First-principles data

rutile GeO2 (P42/mnm) with Sb on 6.25% of the Ge sites (2.2×10²¹ cm⁻³) (periodic array of neutral dopants, at the undoped r2SCAN lattice, no spin-orbit coupling) was studied in HSE06 on r2SCAN geometries (remark: not checked against measurements), where its no. of mobile electrons per dopant atom equals 1 and its calculated EC − EV of the undoped host equals 3.719 eV.